SCAN+rVV10 predicts that Ni2CoCuSn4 [P-3m1] (fixed Ni2AuCuSn4 cell) has a density of states within about 0.2 eV of the Fermi energy of 0.625 states/eV per atom. vdW-DF-cx gives Sc4IrCu3 [P4/mmm] a density of states within about 0.2 eV of the Fermi energy of 0.719 states/eV per atom. HSE06 hybrid DFT predicts that Nb2TaSiGe5 [C2] ((001) biaxial strain, ε = +1.2%) has a density of states within about 0.2 eV of the Fermi energy of 0.311 states/eV per atom, a strain energy Es of 5.128 meV/atom and a direction-averaged in-plane stress σip (positive for tension) of 4.261 GPa. HSE06 hybrid DFT predicts that Hf7AlN2 [Fm-3m] has a density of states within about 0.2 eV of the Fermi energy of 0.752 states/eV per atom, a modulus of rigidity (Hill average) of 62.88 GPa, an isotropic Young's modulus in the Voigt–Reuss–Hill (VRH) scheme of 166.5 GPa, a C11 of 236.0 GPa, a C12 of 118.9 GPa and a C44 of 65.95 GPa. AM05 predicts that CoNi8 [I4/mmm] has a density of states within about 0.2 eV of the Fermi energy of 1.393 states/eV per atom, a DOS spin polarization near EF of -76.46 % and a largest atomic spin magnetic moment of 1.749 μB. DFT (PBEsol) predicts that Mo4AlGeC2 [P-6m2] ((10-10)-plane biaxial strain: +2.4%, cell clamped out of plane) has a density of states within about 0.2 eV of the Fermi energy of 0.608 states/eV per atom, a strain energy Es of 22.54 meV/atom and a direction-averaged in-plane stress σip (positive for tension) of 10.69 GPa. AM05 gives HgIrLi2 [I4/mmm] a density of states within about 0.2 eV of the Fermi energy of 0.395 states/eV per atom. vdW-DF-cx gives AgCu2Sn4 [C2/m] a density of states within about 0.2 eV of the Fermi energy of 0.362 states/eV per atom.